DFT results

1. HfZrO4 (Pc), Al on Hf's site next to Al on Zr's site, polar orthorhombic phase, Hf and Zr in alternate (001) planes, charge -1, spin 1/2, about C1 symmetry, nucleus: Zr with 7 O at 2.01 to 2.40 Å, 2.4 Å from the atom with the most spin: r²SCAN on HSE06 geometries (remark: this charge is never the stable one) quadrupole coupling eQVzz/h of ⁹¹Zr -49.2 MHz, net spin on the atom (in its Voronoi cell) -0.007 electrons
2. monoclinic ZrO2 (P21/c), F on O's site next to interstitial F, charge -1, spin 1/2, on the O site with 3 Zr at a mean 2.09 Å, about C1 symmetry, nucleus: Zr with 7 O at 2.07 to 2.32 Å, 3.37 Å from the atom with the most spin: r²SCAN on HSE06 geometries (remark: not checked against measurements) quadrupole coupling eQVzz/h of ⁹¹Zr -17.1 MHz
3. monoclinic HfO2 (P21/c), Sc on Hf's site next to Zr on Hf's site, charge +1, spin 1, about C1 symmetry, nucleus: Zr with 7 O at 2.04 to 2.28 Å, part of the defect, 4.53 Å from the atom with the most spin: hybrid DFT (HSE06) quadrupole coupling eQVzz/h of ⁹¹Zr -18.2 MHz, field-gradient asymmetry η 0.63, net spin on the atom (in its Voronoi cell) -0.002 electrons, net d spin on the atom (in its PAW sphere) -0.002 electrons
4. zircon-type ZrSiO₄, pair made of silicon-site phosphorus and oxygen-site fluorine (PSi–FO), charge +1, spin 1/2, about Cs symmetry, nucleus: Zr with 7 O at 2.11 to 2.27 Å and 1 F at 2.23 Å, 3.53 Å from the atom with the most spin: PBEsol on HSE06 geometries (remark: this charge is never the stable one) quadrupole coupling eQVzz/h of ⁹¹Zr -25.6 MHz, net spin on the atom (in its Voronoi cell) 0.018 electrons